{"compound": "Y6N5F", "space_group": "C2/m", "system": "-1% biaxial strain in the (001) plane", "method": "PBEsol", "density of states within about 0.4 eV of the Fermi level [states/eV per atom]": 0.199, "energy relative to the unstrained cell [meV/atom]": 3.046, "mean in-plane stress, positive in tension [GPa]": -3.316}
{"compound": "Cu₂SnSe₂Te", "space_group": "Imm2", "method": "r2SCAN+rVV10", "volume [Å³ per atom]": 24.6}
{"compound": "BaTiSe₃", "space_group": "P4mm", "method": "MACE-MPA-0 (machine-learned potential)", "remark": "without LO-TO splitting", "top optical phonon [cm⁻¹]": 283}
{"compound": "ScNaS₂O₈", "space_group": "C2/m", "method": "MACE-MPA-0 (machine-learned potential)", "energy of formation [eV per atom]": -2.18}
{"compound": "ordered Cd₀.₅Zn₀.₅", "space_group": "Pm3̄m", "method": "LDA", "density of states within about 0.2 eV of the Fermi level [states/eV per atom]": 0.385}
{"compound": "Ag₃NbSe₂Te₂", "space_group": "Fmm2", "method": "r2SCAN+rVV10+SOC", "mean electron mass [electron masses]": 0.60}
{"compound": "ZnInPSe", "space_group": "R3m", "method": "r²SCAN", "hole mass (harmonic mean over directions) [m_e]": 0.221, "shear modulus (Hill average) [GPa]": 31.21, "Young's modulus (Hill average) [GPa]": 80.83, "elastic constant C11 [GPa]": 115.1, "elastic constant C12 [GPa]": 44.89}
{"compound": "CaC2", "space_group": "P-1", "system": "started as P-1 (form 2)", "method": "PBEsol", "static permittivity": 9.4}
{"compound": "C₁₂H₁₂Br₄CuN₂", "space_group": "P1̄", "system": "+1.6% isotropic strain within the (100) plane", "method": "LDA", "remark": "doubtful: a missing or small moment may come from starting with too little spin, or none", "density of states within about 0.4 eV of the Fermi level [states/eV per atom]": 0.098}
{"compound": "Rb2O8IBr", "space_group": "I-4m2", "system": "at 5 GPa", "method": "HSE06+BSE", "binding energy of the lowest direct exciton [eV]": 2.598, "energy of the lowest bright exciton [eV]": 3.350}
{"compound": "Lu₄PdPtN₄", "space_group": "Cmmm", "method": "r²SCAN", "density of states within about 0.2 eV of the Fermi level [states/eV per atom]": 0.071}
{"compound": "ordered Zr₀.₇₅Ti₀.₂₅Sb", "space_group": "P6̄m2", "system": "P6̄m2 ordering, 0% unlike pairs", "method": "mBEEF", "remark": "doubtful: it includes the strain energy of another functional's geometry", "energy relative to the P3m1 order [meV/atom]": 0.802}